Calculated properties

trigonal SiNi3Ge2 in P3m1, no. 156 | r²SCAN | computed band gap E_g: 0.00 eV
tetragonal Cs2GaH4F in P4/mmm, no. 123 | HSE | computed band gap E_g: 1.90 eV
tetragonal CdSiP2 in I-42d, no. 122, (001) biaxial strain, ε = +0.75% | TASK | computed band gap E_g: 2.04 eV; vs experiment: unstrained CdSiP2 (chalcopyrite, I-42d): band gap = 2.2 eV (298 K)
tetragonal Ti4RuAu in P4/mmm, no. 123 | optPBE-vdW | computed band gap E_g: 0.00 eV